crystal & symmetry & theory & result \\
\hline
Pu₃TeCl₇ & No. 156 & r²SCAN+rVV10 & mean Pu Bader volume 21.3 Å^3; mean Te Bader volume 49.1 Å^3; mean Cl Bader volume 34.7 Å^3 \\
Bi₂AuCa & No. 139 & r²SCAN+rVV10 & mean Ca Bader volume 14.3 Å^3; mean Au Bader volume 25.2 Å^3; mean Bi Bader volume 32.8 Å^3 \\
W₃La₂Si₄ & No. 14 & DFT (r2SCAN) & average interband contribution to Im(ε) in the 800–2500 nm range 35 \\
Ba2Sn3Ge & Pmm2 & DFT (r2SCAN) & per-atom electron population of the occupied Ge(4s) states 1.6; normalized first moment of the occupied Ge 4s projected density of states about E_F -8.25 eV; per-atom electron population of the occupied Ge(4p) states 3.2; normalized first moment of the occupied Ge 4p projected density of states about E_F -2.50 eV \\
K3La3ZrO8 & R-3m & DFT (r2SCAN) & enthalpy of formation -3.04 eV atom⁻¹ \\
ScAgCaTe₃ & No. 11 & r²SCAN + spin-orbit coupling & magnitude of the valence-band spin splitting 0.00 meV; α (VB spin splitting) 0.00 eV Å; spin-orbit-induced spin splitting in the conduction band 0.00 meV; conduction-band spin-splitting coefficient α 0.00 eV Å \\
AlGaLa & No. 62 & DFT (r2SCAN) & Ga quadrupolar coupling magnitude 23.2 MHz; max. NQR freq. (Ga) 11.7 MHz; aluminum electric field gradient (V_zz) 1.51 ×10²¹ V/m²; Al-site field-gradient asymmetry parameter 0.50; Al quadrupolar coupling magnitude 5.36 MHz; max. NQR freq. (Al) 1.54 MHz \\
WCoO₃F₂ & No. 63 & r²SCAN+U & fluorine electric field gradient (V_zz) -7.15 ×10²¹ V/m²; F-site field-gradient asymmetry parameter 0.59 \\
Sn₂HgMgAs₄ & No. 82 & r²SCAN+rVV10 & m_e* (DOS) 0.022 m0; CB effective density of states at 300 K 8.4e+16 cm⁻³; ΔE to next CB 1.49 eV; hole eff. mass 0.46 m0; hole DOS effective mass 0.96 m0; VB effective density of states at 300 K 2.3e+19 cm⁻³ \\
CsLi₂O₃H₃ & No. 11 & DFT (r2SCAN) & C11 34.9 GPa; C12 20.3 GPa; C13 17.2 GPa; C22 78.8 GPa; C23 15.4 GPa; C33 45.6 GPa \\
Ga₃Ir₂La₂ & No. 12 & DFT (r2SCAN) & La 5d partial density of states at the Fermi level per eV per La atom 0.66; La 4f partial density of states at the Fermi level per eV per La atom 0.090; Ir 5d partial density of states at the Fermi level per eV per Ir atom 0.38; Ga 4s partial density of states at the Fermi level per eV per Ga atom 0.044; Ga 4p partial density of states at the Fermi level per eV per Ga atom 0.37 \\
Ti5Cr7 & P-3m1 & DFT (r2SCAN) & per-atom electron population of the occupied Ti(3d) states 2.8; normalized first moment of the occupied Ti 3d projected density of states about E_F -1.20 eV; per-atom electron population of the occupied Cr(3d) states 5.2; normalized first moment of the occupied Cr 3d projected density of states about E_F -1.61 eV \\